Calculated properties

Zr₆Ga₂C (zirconium gallium carbide) (space group P2₁/c) by PBEsol => bulk modulus 112 GPa
Sc₄TaN₅ (scandium tantalum nitride) (space group I4/m), (001) facet by r2SCAN => Ead (intact N₂, r2SCAN) -0.39 eV
intermetallic Re₃Fe₁₃ (100) (space group Amm2) by r2SCAN => specific surface energy 2.71 J/m²
intermetallic LaAuIn (space group P-62m) by r2SCAN => shear elastic modulus 35 GPa, Young's modulus 91 GPa
CuInSiS₄ (space group I-4) by r2SCAN => volumetric mass density 3.64 g cm⁻³, decomposition energy ΔEd (compound minus competing phases) -7 meV/atom, cohesive energy (E_coh) 3.95 eV per atom
intermetallic V₄Cr₅ (space group I4/mmm) by r2SCAN => formation energy from the elements 0.03 eV per atom
Ca2BeAsP (space group C2/m) by HSE06 => computed energy band gap 1.32 eV
NdAu₂Ge₂ (neodymium gold germanide) (space group I4/mmm), (103) facet by r2SCAN => specific surface energy 0.63 J/m²
Ca₆SnO₈ (calcium tin oxide) (space group Fm-3m) by r2SCAN (on a learned potential's structures, which DFT didn't relax again where its forces were small, with any size correction from that potential's own relaxations) => O vacancy migration barrier along the lowest-energy path 2.21 eV
NbSi₁₅B₈P₈ (space group C2) by r2SCANh => volume per atom 15.4 Å^3/atom
intermetallic Ba₃IrIn (space group Pnma) by r2SCAN => volume per atom 42.6 Å^3/atom
CePd5Al2 (space group I4/mmm), (001) surface by r2SCAN => carbon adsorption energy calculated with the r²SCAN functional 2.379 eV, adsorption energy of CH₃ calculated with the r²SCAN functional -0.30 eV, ΔE(C*) − ΔE(CH₃*) computed with r2SCAN 2.68 eV
intermetallic Mg₂PtAl (space group P6₃/mmc) by r2SCAN+rVV10 => shear elastic modulus 57 GPa, Young's modulus 144 GPa
intermetallic Er₃Mn₂Co₇ (01-12) (space group R-3m) by r2SCAN => specific surface energy 1.83 J/m²
HfZnAl (space group Imma) by r2SCAN => rms Fermi velocity 3.62 10⁵ m/s, plasma frequency ωp along a 3.33 eV, intraband plasma frequency for b-axis polarisation 2.97 eV, plasma frequency ωp along c 3.29 eV
FeNiSi (iron nickel silicide) (space group Pnma), (100) facet by r2SCAN => electron work function 4.16 eV